r2SCAN+rVV10 predicts that the reaction Si-O + CH3OH → Si-OCH3 + H-O of one molecule with one Si-O bond in amorphous Si2N2O (at one 1.61 Å bond picked as typical, with the attacked Si bonded to 3 O and 1 N, and the leaving O to 2 Si at an angle of 114° to the bond) (remark: a learned potential made the glass; the attacked bond doesn't fully break) has a change in zero-point energy from the isolated gas molecule and empty glass to the transition state of 0.07 eV and a ZPE-corrected minus uncorrected reaction energy (both measured from the free gas and the empty glass) of 0.13 eV.